First-principles data

At the HSEsol level, Ga$_{3}$AlP$_{2}$As$_{2}$ [No. 2] shows an effective mass of electrons of 0.24 m_0.

At the r2SCAN+SOC level, a Co atom occupying a Ga lattice site in rock-salt GaN [No. 225] (25% Co substitution) (remark: doubtful: the moment doesn't fit the electron count, so bands are partly filled on this k-mesh) shows a net spin magnetic moment per cell of 0.866 μ_B, a maximum local spin moment of 1.029 μ_B and a maximum magnitude of the site-projected orbital moment of 0.045 μ_B.